Computed values

r2SCAN+rVV10 predicts that a Pca2_1 Hf0.5Zr0.5O2(001) ferroelectric capacitor with Si-terminated CoSi2(001) electrodes under short-circuit boundary conditions (8 cation planes thick, ordered alloy, fluorite-type CoSi2 strained to fit the film, abrupt single-domain model, polarization counted from cubic fluorite, with 1/2 O removed and 1/2 F added for each outermost cation at its top interface, polarized away from the top interface, at the interface that the polarization points away from) (remark: not checked against measurements; the electrode is strained by up to 5.1%) has an O(film)–Si(electrode) contacts per unit interface area of 3.8 per nm², a smallest interatomic separation between film-side O and electrode-side Si of 1.70 Å, an interatomic distance averaged over O(film)···Si(electrode) contacts of 1.70 Å, a F(film)–Si(electrode) contacts per unit interface area of 3.8 per nm², a smallest interatomic separation between film-side F and electrode-side Si of 1.85 Å and an interatomic distance averaged over F(film)···Si(electrode) contacts of 1.85 Å.